{"compound": "monoclinic OsRuAl4", "space_group": "P21/c, #14", "system": "2 + 2 superlattice", "method": "PET-MAD-S 1.6 (machine-learned potential)", "bulk modulus B [GPa]": 167}
{"compound": "tetragonal Ti2Ta2NbWCo2", "space_group": "P-4m2, #115", "system": "1 + 1 superlattice", "method": "PET-OMat-S (machine-learned potential)", "bulk modulus B [GPa]": 182}
{"compound": "orthorhombic Ta2Nb2Mn3Fe", "space_group": "Pmm2, #25", "system": "2 + 2 superlattice", "method": "PET-OMat-S (machine-learned potential)", "bulk modulus B [GPa]": 207}
{"compound": "rhombohedral PtAuAg2", "space_group": "R3m, #160", "method": "MACE-MPA-0 (machine-learned potential)", "bulk modulus B [GPa]": 128}